First-principles data

| Formula | Space group | Case | Functional | Result |
|---|---|---|---|---|
| RuNiCuAl3 | P4mm | - | PBEsol | ab-plane ρ × λ 9.715 10⁻¹⁶ Ω m²; ρλ along the c-axis 14.36 10⁻¹⁶ Ω m²; Poisson's ratio from the Hill-averaged bulk and shear moduli 0.284; vL (polycrystal) 6.493 km/s; aggregate shear-wave velocity VS 3.564 km/s; Debye temperature (elastic) 507.8 K |
| Y2NS | R3m | - | r2SCAN | ab-plane ρ × λ 14.37 10⁻¹⁶ Ω m²; ρλ along the c-axis 50.21 10⁻¹⁶ Ω m² |
| TiNi3In2 | P4/mmm | - | PBEsol | ab-plane ρ × λ 11.19 10⁻¹⁶ Ω m²; ρλ along the c-axis 56.40 10⁻¹⁶ Ω m²; Poisson's ratio from the Hill-averaged bulk and shear moduli 0.330; vL (polycrystal) 5.031 km/s; aggregate shear-wave velocity VS 2.537 km/s; Debye temperature (elastic) 348.5 K |
| Y2Cu3Si | R-3m | - | PBEsol | ab-plane ρ × λ 16.03 10⁻¹⁶ Ω m²; ρλ along the c-axis 12.70 10⁻¹⁶ Ω m²; Poisson's ratio from the Hill-averaged bulk and shear moduli 0.282; vL (polycrystal) 5.111 km/s; aggregate shear-wave velocity VS 2.815 km/s; Debye temperature (elastic) 368.5 K |
| W2C | R-3m | - | GAM | ab-plane ρ × λ 7.470 10⁻¹⁶ Ω m²; ρλ along the c-axis 10.81 10⁻¹⁶ Ω m² |
| Sc2Zr2Cd | I4/mmm | - | PBEsol | ab-plane ρ × λ 12.99 10⁻¹⁶ Ω m²; ρλ along the c-axis 27.95 10⁻¹⁶ Ω m²; Poisson's ratio from the Hill-averaged bulk and shear moduli 0.301; vL (polycrystal) 4.678 km/s; aggregate shear-wave velocity VS 2.498 km/s; Debye temperature (elastic) 296.9 K |
| RuAuSn4 | P4/mmm | - | PBEsol | ab-plane ρ × λ 16.68 10⁻¹⁶ Ω m²; ρλ along the c-axis 21.15 10⁻¹⁶ Ω m²; Poisson's ratio from the Hill-averaged bulk and shear moduli 0.364; vL (polycrystal) 3.739 km/s; aggregate shear-wave velocity VS 1.728 km/s; Debye temperature (elastic) 205.3 K |
| WVN | P3m1 | - | r2SCAN | ab-plane ρ × λ 6.118 10⁻¹⁶ Ω m²; ρλ along the c-axis 5.136 10⁻¹⁶ Ω m² |
| Cd2PtAg | P4/mmm | fixed Mg2PtAg cell | PBEsol | ab-plane ρ × λ 8.879 10⁻¹⁶ Ω m²; ρλ along the c-axis 11.91 10⁻¹⁶ Ω m² |
| Ni3In | I4/mmm | - | r2SCAN | ab-plane ρ × λ 11.68 10⁻¹⁶ Ω m²; ρλ along the c-axis 7.019 10⁻¹⁶ Ω m² |
| W3Ge | P4/mmm | - | r2SCAN | ab-plane ρ × λ 8.079 10⁻¹⁶ Ω m²; ρλ along the c-axis 6.603 10⁻¹⁶ Ω m² |
| CaTiGa | P4/nmm | - | PBEsol | ab-plane ρ × λ 15.00 10⁻¹⁶ Ω m²; ρλ along the c-axis 56.39 10⁻¹⁶ Ω m²; Poisson's ratio from the Hill-averaged bulk and shear moduli 0.308; vL (polycrystal) 4.591 km/s; aggregate shear-wave velocity VS 2.419 km/s; Debye temperature (elastic) 285.8 K |
| AgNiSb2 | P-3m1 | - | PBEsol | ab-plane ρ × λ 11.36 10⁻¹⁶ Ω m²; ρλ along the c-axis 20.99 10⁻¹⁶ Ω m² |
| RhPdZnAl | P4mm | on the lattice of RhPdZnGa | r2SCAN+D3(BJ)-ATM | ab-plane ρ × λ 11.88 10⁻¹⁶ Ω m²; ρλ along the c-axis 21.62 10⁻¹⁶ Ω m² |
| SrMgZnSi2 | I-4m2 | - | PBEsol | ab-plane ρ × λ 29.77 10⁻¹⁶ Ω m²; ρλ along the c-axis 31.80 10⁻¹⁶ Ω m²; Poisson's ratio from the Hill-averaged bulk and shear moduli 0.229; vL (polycrystal) 5.499 km/s; aggregate shear-wave velocity VS 3.262 km/s; Debye temperature (elastic) 395.0 K |
| NbGaN2 | P3m1 | - | r2SCAN | ab-plane ρ × λ 17.03 10⁻¹⁶ Ω m²; ρλ along the c-axis 13.10 10⁻¹⁶ Ω m² |